{"formula": "Ra2CoB6O12", "sg": "R-3", "xc": "r²SCAN+U", "electron density of states mass [m_e]": 21, "effective density of conduction states at 300 K [per cm³]": 2.4e+21, "distance to the next conduction band of its spin [eV]": 0.76, "distance to the conduction bottom of the other spin [eV]": 0.70, "hole mass [m_e]": 14, "hole density of states mass [m_e]": 7.0}
{"formula": "K3HgZn2F9", "sg": "P-3m1", "xc": "r2SCAN", "electron density of states mass [m_e]": 0.53, "effective density of conduction states at 300 K [per cm³]": 9.7e+18, "distance to the next conduction band [eV]": 3.54, "hole mass [m_e]": 1.1, "hole density of states mass [m_e]": 7.5, "effective density of valence states at 300 K [per cm³]": 5.2e+20}
{"formula": "Ba2SnTe2F2", "sg": "P-4m2", "xc": "r²SCAN+rVV10", "electron density of states mass [m_e]": 1.9, "effective density of conduction states at 300 K [per cm³]": 6.7e+19, "distance to the next conduction band [eV]": 0.00, "hole mass [m_e]": 1.0, "hole density of states mass [m_e]": 3.4, "effective density of valence states at 300 K [per cm³]": 1.5e+20}
{"formula": "YCuSe2", "sg": "P-42_1m", "xc": "r2SCAN", "electron density of states mass [m_e]": 0.36, "effective density of conduction states at 300 K [per cm³]": 5.5e+18, "distance to the next conduction band [eV]": 0.16, "hole mass [m_e]": 1.0, "hole density of states mass [m_e]": 1.3, "effective density of valence states at 300 K [per cm³]": 3.7e+19}
{"formula": "C12H11NO7", "sg": "P-1", "xc": "r²SCAN+rVV10", "electron density of states mass [m_e]": 12, "effective density of conduction states at 300 K [per cm³]": 1e+21, "distance to the next conduction band [eV]": 0.10, "hole mass [m_e]": 6.7, "hole density of states mass [m_e]": 11, "effective density of valence states at 300 K [per cm³]": 8.8e+20}
{"formula": "RbK2RhH6", "sg": "Fm-3m", "xc": "r2SCAN", "electron density of states mass [m_e]": 1.1, "effective density of conduction states at 300 K [per cm³]": 2.9e+19, "distance to the next conduction band [eV]": 0.88, "distance to the next valence band [eV]": 0.00}
{"formula": "CaIrF5", "sg": "C2/c", "xc": "r2SCAN", "electron density of states mass [m_e]": 5.2, "effective density of conduction states at 300 K [per cm³]": 3e+20, "distance to the next conduction band [eV]": 1.15, "hole mass [m_e]": 4.5, "hole density of states mass [m_e]": 7.7, "effective density of valence states at 300 K [per cm³]": 5.4e+20}
{"formula": "RbMnGeBr5", "sg": "C2/c", "xc": "r²SCAN+U+rVV10", "electron density of states mass [m_e]": 1.5, "effective density of conduction states at 300 K [per cm³]": 4.4e+19, "distance to the next conduction band of its spin [eV]": 0.11, "hole mass [m_e]": 0.80, "hole density of states mass [m_e]": 1.7, "effective density of valence states at 300 K [per cm³]": 5.7e+19}
{"formula": "Pr2SbO5F", "sg": "P2_1/c", "xc": "r2SCAN", "electron density of states mass [m_e]": 0.72, "effective density of conduction states at 300 K [per cm³]": 1.5e+19, "distance to the next conduction band [eV]": 0.25, "hole mass [m_e]": 6.3, "hole density of states mass [m_e]": 9.2, "effective density of valence states at 300 K [per cm³]": 7e+20}
{"formula": "Tl2U2S5", "sg": "Cmce", "xc": "r²SCAN+rVV10", "electron density of states mass [m_e]": 9.3, "effective density of conduction states at 300 K [per cm³]": 7.1e+20, "distance to the next conduction band of its spin [eV]": 0.03, "hole mass [m_e]": 5.5, "hole density of states mass [m_e]": 3.6, "effective density of valence states at 300 K [per cm³]": 1.7e+20}
{"formula": "Pb3Fe2F12", "sg": "P-1", "xc": "r²SCAN+U", "electron density of states mass [m_e]": 23, "effective density of conduction states at 300 K [per cm³]": 2.8e+21, "distance to the next conduction band of its spin [eV]": 0.00, "distance to the conduction bottom of the other spin [eV]": 0.03, "hole mass [m_e]": 8.0, "hole density of states mass [m_e]": 7.6}
{"formula": "C11H10Cl4N2Pd", "sg": "P-1", "xc": "r²SCAN+rVV10", "electron density of states mass [m_e]": 6.8, "effective density of conduction states at 300 K [per cm³]": 4.5e+20, "distance to the next conduction band [eV]": 0.02, "hole mass [m_e]": 8.1, "hole density of states mass [m_e]": 8.0, "effective density of valence states at 300 K [per cm³]": 5.7e+20}
{"formula": "Cs2PbYbCl6", "sg": "Fm-3m", "xc": "r²SCAN+rVV10", "electron density of states mass [m_e]": 1.4, "effective density of conduction states at 300 K [per cm³]": 4.2e+19, "distance to the next conduction band [eV]": 0.43, "distance to the next valence band [eV]": 0.00}
{"formula": "Ruddlesden–Popper Na2La2Ti3O10", "xc": "r2SCAN", "electron density of states mass [m_e]": 1.2, "effective density of conduction states at 300 K [per cm³]": 3.3e+19, "distance to the next conduction band [eV]": 0.41, "hole mass [m_e]": 3.2, "hole density of states mass [m_e]": 7.0, "effective density of valence states at 300 K [per cm³]": 4.7e+20}
{"formula": "BaSnB12", "sg": "Fm-3m", "xc": "r2SCAN", "electron density of states mass [m_e]": 0.66, "effective density of conduction states at 300 K [per cm³]": 1.3e+19, "distance to the next conduction band [eV]": 1.34, "hole mass [m_e]": 0.33, "hole density of states mass [m_e]": 1.2, "effective density of valence states at 300 K [per cm³]": 3.4e+19}
{"formula": "Na2Y2SnS6", "sg": "C2/m", "xc": "r2SCAN", "electron density of states mass [m_e]": 1.7, "effective density of conduction states at 300 K [per cm³]": 5.5e+19, "distance to the next conduction band [eV]": 1.64, "hole mass [m_e]": 1.5, "hole density of states mass [m_e]": 2.9, "effective density of valence states at 300 K [per cm³]": 1.2e+20}